Computed values

DFT-r2SCAN run on Hf2Au3Cu (P4mm, tetragonal), (110) surface, 7.4 Å thick film finished: average DOS within approximately ±0.2 eV of the Fermi level = 0.469 states/eV per atom
DD-r2SCANH run on TlAlI4 (P2_1/c, monoclinic), neutral Al on the Tl site (Al_Tl), cell size N_atoms = 24 finished: calculated largest spacing between adjacent energy levels near the Fermi level = 4.686 eV, calculated energy gap between occupied and unoccupied states = 4.686 eV
MS0 run on AgGa2Al5 (C2/m, monoclinic) finished: average DOS within approximately ±0.4 eV of the Fermi level = 0.349 states/eV per atom
PBEsol+DMFT run on L12 Mn3Ge (Pm-3m, cubic) finished: largest long-lived d-shell local moment in the paramagnetic state = 2.844 μB, max. instantaneous d moment = 3.205 μB
HSEsol run on MgSc3In2, (110) film, about 8 Å thick, with Al for the outermost In finished: vacuum work function = 3.9 eV
DFT-r2SCAN run on ordered Mg0.2Hg0.8Se0.2Te0.8 (Imm2, orthorhombic), (010) surface, 9.1 Å thick film finished: surface energy = 0.2 J/m^2
SCAN0 run on ordered BeCu2Sn0.5Ge0.5S4 (C2, monoclinic) finished: onset energy of strong light absorption (abs. coeff. 10/μm) = 3.383 eV, reflectance (589 nm) = 20.61 %, n at 589 nm = 2.663, imaginary part of the refractive index at 589 nm = 0.000, n at 193 nm = 2.783, imaginary part of the refractive index at 193 nm = 1.013
DFT-HSE06 run on Mg11ScB4N12 (Cmmm), middle pair (remark: doubtful: it includes the strain energy of another functional's geometry) finished: pair binding energy (negative = bound) = 0.410 eV
DFT-HSE06 run on InNbO3, neutral Nb vacancy (V_Nb) in a sheet, cell size N_atoms = 30 (remark: doubtful) finished: electron affinity = 4.2 eV
DFT (LDA) run on Ba2CuAgAs2 (Amm2, orthorhombic) finished: average DOS within approximately ±0.4 eV of the Fermi level = 0.106 states/eV per atom
DFT-r2SCAN run on ordered In0.25Ga0.75As0.75Sb0.25 (Amm2, orthorhombic), neutral Ga vacancy (V_Ga) (next to 2 As and 2 Sb), 32-atom supercell, referenced to the pure elements (remark: doubtful) finished: formation energy = 2.8 eV
DFT-PBEsol run on ordered Sn0.1875Ge0.8125 (Cm, monoclinic), substitutional Ga on the Sn site (Ga_Sn) (site 1 of 3), sublattice concentration 1/6 finished: calculated energy gap between occupied and unoccupied states = 0.000 eV
DFT-r2SCAN run on Na2IrF6 (P-31m), neutral F vacancy, 27-atom cell, from the pure elements finished: formation energy = 4.3 eV
MS-PBEl run on delta-Al3Ni2 (P-3m1) finished: average DOS within approximately ±0.4 eV of the Fermi level = 0.283 states/eV per atom
DFT-r2SCAN run on AgAlS2 (P3m1, trigonal), substitutional Zn on the Ag site (Zn_Ag), sublattice concentration 1/9 finished: lattice parameter a = 3.538 Å, length of lattice vector c = 6.762 Å, mean dopant–neighbour distance over the 4 closest atoms = 2.430 Å, change in average atomic volume = -0.108 %
N12 run on HfZrAsP (R3m), (11-20) surface, 5.5 Å film finished: surface energy = 1.9 J/m^2